With r²SCAN, we obtain for monoclinic IrYCaGe2 (space group C2/m) a C46 of 22.1 GPa.
Calculations on tetragonal PtRh3La2As4 (space group P-4m2) with r²SCAN yield a bulk modulus B of 140 GPa.
Calculations on Ti3TaRh (space group C2/m) with r²SCAN yield a cell volume per atom of 16.2 Å3/atom.
Calculations on hexagonal InCuEr (space group P-62m) with r²SCAN yield a Re ε_r at 633 nm wavelength of -1.5 and an ε″(633 nm) of 16.